Calculated properties

formula; symmetry; method; remark; result
UP₂O₇; #1; DFT-HSE06; -; theoretical least direct gap 3.45 eV
potassium cadmium zinc telluride (K₂CdZn₂Te₄); #12; DFT-HSE06; -; "theoretical least direct gap 1.64 eV; theoretical band gap with spin-orbit coupling 1.64 eV; theoretical least direct gap with spin-orbit coupling 1.64 eV"
barium samarium titanium oxide (BaSm₂Ti₃O₁₀); #63; DFT-HSE06; 4f levels left out; theoretical least direct gap 3.62 eV
SnCr₂TeO₈; #65; DFT-HSE06; -; "theoretical least direct gap 2.80 eV; theoretical band gap with spin-orbit coupling 2.75 eV"
BiBaBO₄; #11; DFT-HSE06; -; "theoretical least direct gap 3.86 eV; theoretical band gap with spin-orbit coupling 3.56 eV; theoretical least direct gap with spin-orbit coupling 3.66 eV"
yttrium indium sulfide (YInS₃); #11; DFT-HSE06; -; "theoretical least direct gap 3.04 eV; theoretical band gap with spin-orbit coupling 3.00 eV"
indium aluminum phosphide (InAl₃P₄); #215; DFT-HSE06; -; "theoretical least direct gap 2.41 eV; theoretical band gap with spin-orbit coupling 2.38 eV"
bismuth tin sulfide (Bi₄SnS₇); #11; DFT-HSE06; -; "theoretical least direct gap 1.35 eV; theoretical band gap with spin-orbit coupling 0.78 eV; theoretical least direct gap with spin-orbit coupling 0.96 eV"
Fe₂Si₂O₇; #14; DFT-HSE06; -; theoretical least direct gap 4.23 eV
Pb2CdUO8; Cmmm; DFT-HSE06; -; "theoretical least direct gap 2.84 eV; theoretical band gap with spin-orbit coupling 2.30 eV; theoretical least direct gap with spin-orbit coupling 2.65 eV"
lithium lanthanum telluride (Li₃LaTe₃); #148; r²SCAN+rVV10; -; "theoretical least direct gap 2.55 eV; theoretical band gap with spin-orbit coupling 2.04 eV"
K2CaZn2Se4; C2/m; DFT-HSE06; -; "theoretical least direct gap 2.88 eV; theoretical band gap with spin-orbit coupling 2.75 eV"
calcium magnesium phosphide (CaMg₅P₄); #164; DFT-HSE06; -; "theoretical least direct gap 2.79 eV; theoretical band gap with spin-orbit coupling 1.97 eV"
CdAg₄Ge₂S₇; #9; DFT-HSE06; -; "theoretical least direct gap 1.91 eV; theoretical band gap with spin-orbit coupling 1.84 eV"
rubidium potassium europium fluoride (Rb₂KEuF₆); #14; DFT-HSE06; -; theoretical least direct gap 5.31 eV
Sr₆YCrB₆O₁₈; #148; DFT-HSE06; -; theoretical least direct gap 5.40 eV